compound & system & functional & remark & Ti 2p3/2 binding energy shift relative to the substrate peak [eV] \\
\hline
bare, unpassivated (100) TiN & surface Ti atom (bonded to 5 N, and to N of the adsorbate; level with the adsorbate-free surface's top heavy atom; one of 2 alike) beside the adsorbed product of the step Zr(NMe2)4 → Zr(NMe2)3* + NMe2*, surface coverage 0.86 nm⁻² & RPBE ΔSCF on r2SCAN+rVV10 geometries & its lab check passed, but had no case like this; the program warned about the relaxation's electronic state; the product may have lower forms & -0.03 \\
bare, unpassivated (001) surface of the C54 polymorph of TiSi2 & surface Ti atom (bonded to 8 Si, and to F of the adsorbate; level with the adsorbate-free surface's top heavy atom) beside intact adsorbed CF3, surface coverage 0.64 nm⁻² & PBEsol ΔSCF on r2SCAN+rVV10 geometries & its lab check passed, but had no case like this; the thin slab distorts; the surface is metastable, as it has a lower form & 0.55 \\
hydroxylated (001) surface of anatase TiO2 with 4.7 terminal OH groups per nm² & Ti atom (in C11H18OTi; bonded to O and 5 C, and to 2 O of the surface) of the adsorbed product of the step O-H* + O-Ti(C5Me5)(OMe)2* → (O)2Ti(C5Me5)(OMe)* + MeOH (earlier: Ti(C5Me5)(OMe)3 binds at O-H and loses OMe as MeOH), surface coverage 0.78 nm⁻² & PBEsol ΔSCF on r2SCAN+rVV10 geometries & its lab check passed, but had no case like this; the real surface's full reconstruction is left out; the product may have lower forms; less sure for a transition metal in a compound & -1.07 \\